{"compound": "Ti3RhCo4Ir4", "space_group": "P2/m", "method": "r2SCAN+rVV10", "E_form [eV per atom]": -0.51}
{"compound": "V2CuPtPd12", "space_group": "I4/mmm, tetragonal", "method": "PET-OMAD-S (machine-learned potential)", "E_form [eV per atom]": -0.19}
{"compound": "Cd3Zn2S2Se3", "space_group": "R3m", "method": "PBEsol+D3(BJ)", "remark": "doubtful: it includes the strain energy of another functional's geometry", "E_form [eV per atom]": -0.54}
{"compound": "Sc5GeSeS4", "space_group": "C2/m, monoclinic", "method": "PET-OMAD-S (machine-learned potential)", "E_form [eV per atom]": -1.78}
{"compound": "V2MoSi", "space_group": "P4_2/mmc, tetragonal", "method": "optB88-vdW", "remark": "doubtful: it includes the strain energy of another functional's geometry", "E_form [eV per atom]": -0.37}
{"compound": "Pb4Sn2S2TeSe3", "space_group": "Cm, monoclinic", "method": "SevenNet-l3i5 (machine-learned potential)", "E_form [eV per atom]": -0.48}
{"compound": "Ca2Pd3Al4Ge", "space_group": "P-4m2, tetragonal", "method": "GGA-PBEsol", "E_form [eV per atom]": -0.68}
{"compound": "PdAu3Cu4Sn4", "space_group": "I4mm, tetragonal", "method": "OFR2", "remark": "doubtful: it includes the strain energy of another functional's geometry", "E_form [eV per atom]": -0.11}
{"compound": "Mg6SeS5", "space_group": "Pm, monoclinic", "method": "PET-OMAD-S+D3(BJ) (machine-learned potential)", "E_form [eV per atom]": -1.44}
{"compound": "TaSnSe4", "space_group": "C2/m, monoclinic", "system": "2D slab, 1 layer", "method": "vdW-DF-C09", "remark": "doubtful: it includes the strain energy of another functional's geometry", "E_form [eV per atom]": -0.45}
{"compound": "Ru2CoCuAl2", "space_group": "P4/mmm, tetragonal", "method": "SevenNet-0 (machine-learned potential)", "E_form [eV per atom]": -0.29}
{"compound": "MgLaY", "space_group": "I4mm", "method": "HSE", "remark": "doubtful: it includes the strain energy of another functional's geometry", "E_form [eV per atom]": -0.08}
{"compound": "Hf3P", "space_group": "I-4", "method": "r²SCAN", "E_form [eV per atom]": -0.85}
{"compound": "La3Pt2Cu4", "space_group": "C2/m, monoclinic", "method": "WC", "E_form [eV per atom]": -0.50}
{"compound": "Cs2RbNbOF5", "space_group": "I4mm, tetragonal", "method": "SevenNet-0 (machine-learned potential)", "E_form [eV per atom]": -2.77}
{"compound": "MgTiZn2", "space_group": "Fm-3m, cubic", "method": "GGA-PBEsol", "E_form [eV per atom]": -0.11}
{"compound": "Na2LiRhH6", "space_group": "Fm-3m, cubic", "method": "MS-B86bl", "remark": "doubtful: it includes the strain energy of another functional's geometry", "E_form [eV per atom]": -0.32}
{"compound": "AgIn2SbTe2", "space_group": "Cmc2_1, orthorhombic", "method": "DFT-LDA", "remark": "doubtful: it includes the strain energy of another functional's geometry", "E_form [eV per atom]": -0.08}
{"compound": "Mg2InN", "space_group": "R-3m, rhombohedral", "method": "r²SCAN", "E_form [eV per atom]": -0.56}
{"compound": "CoGa2", "space_group": "I4/mmm, tetragonal", "method": "r²SCAN", "E_form [eV per atom]": -0.14}
{"compound": "ZnPS3", "space_group": "R-3", "method": "r2SCAN+rVV10", "remark": "doubtful: it includes the strain energy of another functional's geometry", "E_form [eV per atom]": -0.60}
{"compound": "Ag4Sn2Se5", "space_group": "R-3m", "method": "r²SCAN", "E_form [eV per atom]": -0.17}
{"compound": "Mg3HfMn2N6", "space_group": "C2/m", "method": "SevenNet-l3i5 (machine-learned potential)", "remark": "not the ground state", "E_form [eV per atom]": -0.84}
{"compound": "Sc6TeSe", "space_group": "Amm2", "method": "TM", "E_form [eV per atom]": -0.76}